With r2SCAN with semicore states, we obtain for an O atom (bonded to 1 In and 3 Zn at 1.96 to 2.22 Å) in amorphous 5:1:6 indium-gallium-zinc oxide (quenched structure 7, no defects) (remark: such values missed their lab check; a learned potential made the glass) a ¹⁷O quadrupole coupling constant (C_Q) of 2.08 MHz.

With PBEsol (partly with r2SCAN force constants) + T-matrix and Boltzmann transport, we obtain for Sb replacing Zn (Sb(Zn)) in zinc telluride (space group F4̄3m, cubic) (1E20 defects/cc, defect charge +1, free-carrier scattering off) (remark: the same calculation in r2SCAN missed its lab check on dopants that give free carriers; from a small supercell, whose images affect the defect strongly) a mean rate of pure mass-difference scattering of phonons by defects at 0.5 THz of 0.022 ns⁻¹, a mean rate of pure mass-difference scattering of phonons by defects at 1 THz of 1.0 ns⁻¹, a mean rate of pure mass-difference scattering of phonons by defects at 1.5 THz of 13 ns⁻¹ and a mean rate of pure mass-difference scattering of phonons by defects at 2 THz of 7.8 ns⁻¹.

Calculations on C replacing O (C(O)) in rutile tin dioxide (space group P4₂/mnm, tetragonal) (spin-polarized, total moment 1 μB at charge state +5 and 0 μB at charge state +4, not the lowest-energy structure but a metastable one at charge state +4) with HISS (remark: it has rearranged away from the named sites; one charge is never the lowest (negative U); the same atoms are lower as another defect; an unsure charge correction; such values missed their lab check) yield a vertical emission energy for radiative capture of an electron by the defect in charge state +5 of 1.11 eV, a vertical photoionisation energy for electron release from charge state +4 of 3.20 eV, a photon energy of vertical emission on hole capture at charge +4, if radiative of 0.85 eV and a vertical optical ionization energy, hole to the valence band, initial charge state +5 of 2.94 eV.

Calculations on a free-standing 1.78 nm thick (10-11) film of Ti (space group P63/mmc) (16 atomic layers, both faces Ti-terminated and cut 0.37 Å above the next layer, 300 K, current along [1-210]) with RPBE on rescaled r2SCAN geometries (remark: not checked against measurements; functionals differ widely on its moments) yield a width-normalised ballistic conductance for a chemical potential shift of -0.2 eV of 12.9 G₀/nm, a width-normalised ballistic conductance for a chemical potential shift of -0.1 eV of 13.5 G₀/nm, a width-normalised ballistic conductance for a chemical potential shift of +0.1 eV of 13.2 G₀/nm and a width-normalised ballistic conductance for a chemical potential shift of +0.2 eV of 14.9 G₀/nm.

With r²SCAN, we obtain for substitutional B on the C sublattice with added H, close to the interface of SiO₂ on 4H-SiC(112̄0) (site 2.2 Å into 4H-SiC from slab interface 1) (remark: one site in one model; includes a wider rearrangement of the stack; the passivant doesn't stay bonded at the defect; its depth differs with its charge; not checked against measurements) a binding energy of H relative to a free H atom (positive if bound), charge state +2 before and after binding of 2.35 eV.

Calculations on an In vacancy with added 3 H (charge +2; 3.5 Å into the amorphous In2O3 from the interface; nearest its centre are H at 1.0 Å, O at 1.5 Å and H at 1.6 Å) in a stack of HfO₂ on In₂O₃ (both amorphous) with PBEsol on HSE06 geometries (remark: atoms' shifts narrowly missed their lab check; one small model of the interface; includes a wider rearrangement of the stack) yield a change in initial-state O 1s binding energy caused by the defect at one atom 4.8 Å from its centre of 0.03 eV and a change in initial-state In 3d binding energy caused by the defect at one atom 5.0 Å from its centre of 0.10 eV.

With ωB97M-V/SMD//B3LYP-D4, we obtain for the aqueous-phase TS2 for Si-N bond dissociation of the silicon nitride cluster SiF₃-NHSi(NH₂)₃ by HF accompanied by H₃O⁺ (3 further explicit waters, etchant at 1 mol/L, its parts already together, associative path; at this point: H transfer) a Si(central)–N(leaving) Wiberg index of 0.60, a central Si atomic charge (IAO) of 2.04 e and a leaving-nitrogen IAO charge of -1.08 e.

Calculations on the etch step (*Si)(*SiH)SiBr2 + Br(g) → Si-Br-Si, with the radical bridging the two atoms whose bond has parted (Br• breaking the Si-Si chain bond; once the site has reacted with 1 HBr) on Si(110), with one H on each top Si atom (1.25 nm² cell) with RPBE//r2SCAN+rVV10 (remark: not checked against measurements; other bonds change too; without the halogen atom's spin-orbit coupling) yield a ΔE_rxn (separated reactants → product) of -1.40 eV.

With RPBE//rev-vdW-DF2, we obtain for the CHCCO/Rh(100) adsorption system (remark: the same calculation in rev-vdW-DF2 missed its lab check) an energy of formation from CH₄(g), H₂O(g) and H₂(g) of 4.49 eV.

With harmonic transition-state theory on r2SCAN+rVV10//rev-vdW-DF2, we obtain for the reaction TiCpCl3* → TiCl3* + (Cp)* on Al-terminated Al3Ti(110) precovered with 2.9 CH3CH(CH2)CH3 per nm² (1.4 nm² cell) (remark: the same calculation in rev-vdW-DF2 missed its lab check on clean surfaces' barriers; the program warned about an electronic state; the barrier may be too high, as the path starts above the reactants' lowest state; the layer rearranges into a higher form than its reference, and a lower one may exist; the search may have missed a lower arrangement of the layer; may be too fast, as any rise to the separated fragments isn't counted) a log10 of the rate constant of the forward reaction in s⁻¹ at 200 °C of -6.4, a log10 of the rate constant of the forward reaction in s⁻¹ at 300 °C of -3.2 and a log10 of the rate constant of the forward reaction in s⁻¹ at 400 °C of -0.9.

With r²SCAN, we obtain for an O atom (bonded to 2 In and 1 Ga; 2.80 Å from the defect) at an O vacancy with one H 4.3 Å away (charge -1; as H on metal; the missing O was bonded to 1 In and 2 Ga; the metals nearest to the vacant site are Ga at 1.6 Å, Ga at 1.7 Å, In at 1.8 Å, Ga at 2.7 Å and Ga at 4.2 Å) in a-InGaO (In:Ga = 1:1) (remark: such values missed their lab check; a learned potential made the glass; metals trap two of the electrons, and in HSE06 such forms are almost never as stable as charge +1) a ¹⁷O quadrupole coupling constant (C_Q) of 3.52 MHz and an asymmetry parameter of the nuclear quadrupole interaction of 0.77.

With harmonic transition-state theory on optB88-vdW//rev-vdW-DF2, we obtain for Mo((CH₃)₃CN)2(N(CH₃)₂)2* → Mo((CH₃)₃CN)2(N(CH₃)₂)* + N(CH₃)₂* on Mo(321) at an O precoverage of 7.8 nm⁻² (supercell area of 1.67 nm²) (remark: the same calculation in rev-vdW-DF2 missed its lab check on clean surfaces' barriers; the layer rearranges into a higher form than its reference, and a lower one may exist; may be too fast, as any rise to the separated fragments isn't counted) a common logarithm of the reaction probability per surface collision from the gas phase at 300 °C, layer blocking not included of 0.0.

Calculations on a Se vacancy with added O near the interface of amorphous Al2O3 on monolayer WSe2 (1.6 Å into the monolayer WSe2 from interface 1) with HISS (remark: one site in one model; includes a wider rearrangement of the stack; an unsure charge correction; the same calculation in HSE06 missed its lab check) yield an E_t − E_V (0/-2, ML WSe₂) of 1.71 eV and an E_t − E_V (-2/-3, ML WSe₂) of 1.71 eV.

Calculations on missing O atom near the interface of a HfSiO₄ film on Si(001) (0.4 Å into the amorphous HfSiO4 from interface 1, the upper (001) face of Si against HfSiO4, total charge 0, reaction: the O vacancy + H2 → 2 H on its cations) with RPBE + transition-state theory with a kT/h prefactor (remark: one path at one site in one model; not checked against measurements) yield a common logarithm of the forward rate coefficient in s⁻¹, with zero-point correction, at 125 °C of 2.7, a common logarithm of the forward rate coefficient in s⁻¹, with zero-point correction, at 400 °C of 7.1, a zero-point-corrected log10 of the reverse reaction rate in s⁻¹ at 125 °C of 2.2 and a zero-point-corrected log10 of the reverse reaction rate in s⁻¹ at 400 °C of 6.8.

Calculations on the reaction Ni* + 2 F* + 2 HNMe2(g) → Ni vacancy + Ni(NMe2)2(g) + 2 HF(g) at a top Ni atom (originally bonded to 5 F) on NiF₂ surface with (110) orientation (1.20 nm² supercell) with rev-vdW-DF2//r2SCAN+rVV10 (remark: r2SCAN+rVV10 missed its lab check on which materials etch; its electronic state is in doubt) yield a total reaction energy per atom removed of 3.97 eV.

Calculations on the Sr-Ta pair (Sr(Hf)–Ta(Hf)) in ferroelectric orthorhombic hafnium oxide (charge 0, spin 1/2, about C1 symmetry, nucleus: O with 1 O at 2.08 Å, 2 Hf at 2.08 Å and 1 Sr at 2.32 Å, with the most spin) with DD-PBE0 on HSE06 geometries (remark: this charge is never the stable one; the electron may be partly the host's own) yield an isotropic ¹⁷O hyperfine constant A_iso of -51.0 MHz, an electron–nuclear dipolar coupling constant T for ¹⁷O (A∥ = A_iso + 2T) of -95.3 MHz, a ¹⁷O quadrupole coupling constant of -9.80 MHz and a spin density integrated over the atom's Voronoi cell of 0.587 electrons.